| Crystal | Space group | Method | Remark | Alloy formation energy referenced to the Im-3m phases of barium and lithium [meV/atom] |
|---|---|---|---|---|
| cubic BaLi3 | Fm-3m | GGA-PBEsol | doubtful: the cell and its end members may not have kept one structure | 119.2 |
| cubic Ba3Li | Fm-3m | r²SCAN | doubtful: it includes the strain energy of another functional's geometry | 121.9 |